compound, system, method, remark, result
"mono-H-terminated Ge(111), one H per top-layer Ge", "etch step (*Ge)Si(OH)3 + H(g) → *Ge• + SiH(OH)3(g) (H• breaking the last Si-Ge back bond, from the Si side), periodic surface cell, 1.25 nm² in area", HSE06-D3(BJ)//r2SCAN+rVV10, not checked against measurements, "ΔE_r from isolated reactants to desorbed products -0.93 eV; energy of reaction from the isolated reactants to the adsorbed products, without desorption -1.27 eV; desorption energy of the volatile product 0.34 eV"
Langmuir–Hinshelwood step acac(a) + HCOOH(a) → Hacac(a) + HCOO(a) over Ir(100), "Hacac: acetylacetone (enol), acac: acetylacetonate", optB88-vdW//rev-vdW-DF2, not checked against measurements, reaction energy for separately adsorbed reactants and products -0.68 eV
reaction ZrBr2* + H* -> ZrBr* + HBr* on silicon-terminated ZrSi2(021) (axis order c < a < b), -, r2SCAN+rVV10//rev-vdW-DF2, this method puts whole depositions too far uphill, reaction energy for separately adsorbed reactants and products 2.25 eV
Al(CH3CH(CH2)CH3)(CH3)* ⟶ Al(CH3)* + CH3CH(CH2)CH3* over the Al termination of D023-type ZrAl3(110), -, optB88-vdW//rev-vdW-DF2, this method puts whole depositions too far uphill, reaction energy for separately adsorbed reactants and products -0.14 eV
"H atom transfer from adsorbed Ni(CH2CHCH2) to the Al-terminated Ni2Al3(10-11) surface, leaving Ni(CH2CHCH)*", -, r2SCAN+rVV10//rev-vdW-DF2, this method puts whole depositions too far uphill, reaction energy for separately adsorbed reactants and products 0.13 eV
"dissociation of adsorbed SiCl2OH into adsorbed SiCl2 and OH on the (110) surface of tetragonal MoSi2, Mo/Si-terminated", -, RPBE//rev-vdW-DF2, not checked against measurements, reaction energy for separately adsorbed reactants and products 0.30 eV
Ni(111) with 1.2 Cl per nm² on its terrace, "etch step *Ni + *Cl → NiCl(g) (the Ni is an adatom, and takes Cl from the terrace), 0.83 nm² cell", rev-vdW-DF2//r2SCAN+rVV10, not checked against measurements; its electronic state is in doubt; the open-shell product is less sure, overall reaction energy to the desorbed products 3.35 eV; desorption energy of the volatile product 3.27 eV; desorption energy of the gaseous product from its lowest adsorbed form found 3.41 eV
amorphous Si3N4 with 4.3 × 10¹⁴ F/cm² and 4.3 × 10¹⁴ NH/cm², "etch step (*N)2(*NH)SiF + COF2(g) → (*N)2SiF2 + *NH(COF) (COF2 breaking the Si-N back bond (to *NH)), 1.16 nm² slab cell, reaction at the Si with starting bonds of 1.59 Å to F and 1.69, 1.80 and 1.84 Å to N, of which the 1.69 Å one is cleaved", rev-vdW-DF2//r2SCAN+rVV10, "not checked against measurements; its edge-sharing tetrahedra may be unusually reactive; one patch of a glass that a learned potential made; one site of one small amorphous model; other bonds change too; the path runs on past a lower adduct; the surface is metastable, as it has a lower form", product energy relative to the separated reactants 0.86 eV
"adsorbed SiH3CH3 splitting into adsorbed CH3 and SiH3 on the C54-TiSi2(131) slab (Si/Ti-terminated, axes a < b < c)", -, rev-vdW-DF2, not checked against measurements, reaction energy for separately adsorbed reactants and products -0.38 eV
SiI2CH3* dissociation to SiICH3* + I* over Si-terminated HfSi(210) (lattice constants b < c < a), -, RPBE//rev-vdW-DF2, not checked against measurements, reaction energy for separately adsorbed reactants and products -0.26 eV
CH3CH2CH3(ads) → CH3CHCH3(ads) + H(ads) on Al/Cu-terminated θ-CuAl2(101), -, RPBE//rev-vdW-DF2, not checked against measurements, reaction energy for separately adsorbed reactants and products 0.50 eV
bare (110)-oriented GaP substrate, "etch step *GaF2 + F2(g) → *GaF2-F + F (on 1 P), where F is shared with Ga (F2 splitting its F-F bond; once the site has reacted with 2 F2), simulation box with 1.25 nm² in-plane area", RPBE//r2SCAN+rVV10, not checked against measurements; a surface atom is also pulled from its site, product energy relative to the separated reactants -5.41 eV
the reaction HI* + O* → OH* + I* on Al-terminated NiAl(100), -, rev-vdW-DF2, not checked against measurements, reaction energy for separately adsorbed reactants and products -1.99 eV
the reaction CHCCO* → CHC* + CO* on Rh(100), -, r2SCAN+rVV10//rev-vdW-DF2, not checked against measurements, reaction energy for separately adsorbed reactants and products -1.10 eV
"Br atom transfer from adsorbed SiHBr3 to the Si-terminated Mo5Si3(110) surface, leaving SiHBr2*", -, rev-vdW-DF2, not checked against measurements, reaction energy for separately adsorbed reactants and products -2.23 eV
(10-14) facet of MgCl2, "ligand transfer Cl* + Zn(C2H5)2 → C2H5* + ZnCl(C2H5), which hands C2H5 to a top Mg atom (originally bonded to 5 Cl), periodic surface cell, 1.56 nm² in area", rev-vdW-DF2//r2SCAN+rVV10, not checked against measurements; the product has a lower form, ΔE_r from isolated reactants to desorbed products 1.42 eV; desorption energy of the volatile product 0.76 eV